Calculated properties

r2SCAN+rVV10 predicts that a neutral Se-on-Sn antisite (next to 6 Se) in SnMoS2Se2 (space group P3m1) (36-atom cell, from the pure elements) has a formation energy of 0.85 eV.
r2SCAN+rVV10 gives a neutral lead vacancy ($\mathrm{V_{Pb}}$) in ordered PbZr$_{0.5}$Ti$_{0.5}$O$_{3}$ (space group P4mm) (30-atom cell, μ$_{i}$ = μ$_{i}$(pure element)) a formation energy of 4.73 eV.
DFT-LDA predicts that neutral interstitial copper ($\mathrm{Cu_{i}}$) in common salt (NaCl) (sodium-rich, 32 atoms/cell) (remark: doubtful: it includes the strain energy of another functional's geometry) has a formation energy of 3.78 eV.
DFT-LDA predicts that neutral interstitial oxygen ($\mathrm{O_{i}}$) in CSi$_{3}$ (space group Pm) (carbon-rich, 24 atoms/cell) (remark: doubtful: it includes the strain energy of another functional's geometry) has a formation energy of -3.71 eV.